Computed values

Crystal & Space group & Case & Method & Typical distance from Zr to the nearest Zr [Å] & Typical distance from Zr to the nearest Ru [Å] & Typical distance from Ru to the nearest Ru [Å] \\
\hline
Ru & P63/mmc & randomly placed Zr atoms on Ru sites, 6.2 per 100 lattice sites & DFT-PBEsol & 3.55 & 2.66 & 2.60 \\